monoclinic HfO2 (space group P21/c), Nb on Hf's site next to a vacancy of O, charge -1, spin 1, on the O site with 4 Hf at a mean 2.20 Å, about C1 symmetry, nucleus: Hf with 6 O at 2.00 to 2.27 Å, 3.28 Å from the atom with the most spin / PBEsol on HSE06 geometries / integrated spin magnetization in the atom's Voronoi volume 0.012 electrons
4H-SiC (space group P63mc), Cl on C's site next to N on C's site, 4H polytype, charge +1, spin 1/2, on the hexagonal site of C and the hexagonal site of C, about C1 symmetry, nucleus: Si with 3 C at 1.83 Å, 1 Cl at 2.43 Å and 2 Si at 2.64 Å, with the most spin / PBEsol on HSE06 geometries / integrated spin magnetization in the atom's Voronoi volume 0.248 electrons